Computed values

formula, case, method, remark, result
gas-phase negative ion formation via e⁻ + CClBr3 → CClBr2⁻ + Br, -, B2GP-PLYP-D3(BJ)//ωB97X-D3(BJ), not checked against measurements, minimum energy thermochemically required for the reaction at 0 K 0.07 eV
gas-phase dissociative electron attachment e⁻ + PMe2 → PMe + CH3⁻, -, ωB97M-V//ωB97X-D3(BJ), not checked against measurements, minimum energy thermochemically required for the reaction at 0 K 2.90 eV
amorphous InGaZnO4 generated with a cooling rate of 3 K/ps, "Ga atom (bonded to 4 O; to 5 O without the defect; 2.38 Å from the defect) at an O vacancy (charge 0; the missing O was bonded to 1 In and 2 Ga; nearest metals Ga at 1.7 Å, In at 1.9 Å, Ga at 2.4 Å, In at 3.3 Å and Ga at 3.4 Å)", r2SCAN, such values missed their lab check; a learned potential made the glass, nuclear quadrupole coupling constant C_Q of ⁷¹Ga -22.6 MHz; η (EFG) 0.67
free-standing wurtzite (P6_3mc) AlN(0001) slab with 6 cation layers, "2×2 slab, Cl⁻ on the positive side and H⁺ on the negative side, each at a coverage of 3 per 33 Å²", r²SCAN+rVV10, not checked against measurements; sensitive to the arrangement of H; the k-mesh can miss a band edge, ionization potential (IP) on the positive-polarization side 7.98 eV; ionization potential (IP) of the negative polar face 3.54 eV; electron affinity E_vac − E_C on the side with positive bound polarization charge 5.22 eV; χ (P⁻ surface) 0.78 eV; calculated electronic band gap (counting any surface states) 2.76 eV
breakdown of CH2OH already adsorbed on Si/Ti-terminated Ti5Si3(0001) into CH2* and OH*, -, RPBE//rev-vdW-DF2, not checked against measurements; its magnetic state may differ from rev-vdW-DF2's; the program warned about an electronic state, reaction energy at infinite separation of the adsorbed species -1.81 eV
*Al(CH3)3F → *Al(CH3)3 + *F over W(110), -, rev-vdW-DF2, this method puts whole depositions too far uphill; a pose with a barely broken bond is lower, reaction energy at infinite separation of the adsorbed species -0.17 eV
gaseous AlMeEt⁺, "singlet, cation of: ethyl(methyl)aluminium", ωB97X-D3(BJ), -, Hirshfeld charge on Al 0.94 e; Hirshfeld charge on the CH₃ ligand 0.01 e; Hirshfeld charge of the ethyl ligand 0.05 e
the gas-phase ion-pair formation e⁻ + YS → Y⁺ + S⁻ + e⁻, -, ωB97M-V//ωB97X-D3(BJ), not checked against measurements; a ground state's spin is unsure; spin-contaminated, minimum energy thermochemically required for the reaction at 0 K 9.17 eV
a-GaZnO (Ga:Zn = 1:5), "Zn atom (neighbours O at 1.94, 1.97, 1.99 and 2.16 Å; H at 1.77 Å; nearest metal Zn at 2.69 Å; 1.77 Å from the defect) at interstitial H (charge 0; as H on metal; nearest metals Zn at 1.8 Å, Zn at 1.8 Å, Zn at 2.6 Å, Zn at 2.7 Å and Zn at 3.1 Å)", HSE06 on r²SCAN geometries, a learned potential made the glass; the structure isn't a minimum in HSE06; this form is never the stable one in HSE06, l = 0 component of the spin population in the atom's PAW augmentation sphere -0.014 electrons; p-orbital spin population in the atom's PAW sphere -0.002 electrons; spin-up minus spin-down d occupation in the atom's PAW sphere 0.067 electrons
Cl-doped 2H-WS2 (P63/mmc) with 1.56% of S sites substituted (5.7×10²⁰ cm⁻³), "undoped r2SCAN+rVV10 cell shape and volume, layered bulk with periodically placed neutral dopants", r²SCAN on r²SCAN+rVV10 geometries, the same calculation in HSE06 missed its lab check, [m_opt(SOC) − m_opt(no SOC)]/m_opt(no SOC) for the rigid-band pristine host with the same number of electrons 5 %
aqueous-phase deprotonation [Zn(C2H8N2)(H2O)4]²⁺ → [Zn(C2H8N2)(OH)(H2O)2]⁺ + H⁺ + H2O, "ligand, in any protonation state: ethylenediamine", DLPNO-CCSD(T)/CBS//B3LYP-D4 plus ωB97M-V/SMD solvation with no outer waters and a literature proton hydration energy, the same calculation in ωB97M-V/SMD missed its lab check; the method's mean absolute error on like measurements is 4.4 log units, "dissociation constant (pKa, 25 °C) 7.0"
alpha-beryllium oxide, "C on the O site adjacent to an O-site vacancy, in the lowest-lying minimum on its diffusion path", r2SCAN, a rival form or path lies close; not checked against measurements, defect relaxation volume for q = 0 9.6 Å3
otherwise hydrogen-saturated 2×1 silicon (001) surface, "band of the bend of SiH bonded to Ge and two Si (2 modes per cell) at the reacting site after the step GeH4(g) → GeH3* + H* (at the two atoms of one dimer (bare Si and bare Ge)), A_cell = 2.4 nm²", r²SCAN+rVV10, "not checked against measurements; this method's intensities are noisy on Si and Ge, and weak ones by twofold or more; the product may have lower forms", IR band intensity per simulation cell (electric field along the surface normal) 0.7 km/mol
gaseous Li(iPr-fmd), "iPr-fmd: N,N'-diisopropylformamidinato", PBE0-D3(BJ), -, μ 2.40 D; HOMO level -5.14 eV; calculated HOMO-LUMO energy gap 4.55 eV; zero-point energy (ZPE) 567.7 kJ/mol; S⦵(298 K) 443 J/(mol K); harmonic vibrational frequency of the most intense IR band 1623 1/cm
a-InGaZnO (In:Ga:Zn = 5:1:6), "O atom (bonded to 2 In and 1 Zn; 3.10 Å from the defect) at an O vacancy (charge 0; the missing O was bonded to 1 In, 1 Ga and 2 Zn; nearest metals Ga at 1.7 Å, In at 1.8 Å, Zn at 1.9 Å, Zn at 2.8 Å and Zn at 2.9 Å)", r2SCAN, not checked against measurements; a learned potential made the glass; with the core hole its sign may differ, "ΔE_B(O 1s, initial state) with respect to the pristine-film O average -0.78 eV; O 1s binding energy shift without final-state effects, relative to the same atom in the absence of the defect -0.11 eV"
wz-GaN with a cation-site Er concentration of 25%, "stress-free, one Ga36Er12N48 SQS, homogeneous ferroelectric reversal along the path through the layered-hexagonal nonpolar reference", LDA, not checked against measurements, "polarization switching barrier 293.1 meV per formula unit; energy of the switched state relative to the initial state, with the dopant sites unchanged 8.0 meV per formula unit; half the switched polarization along c 117.1 μC/cm2"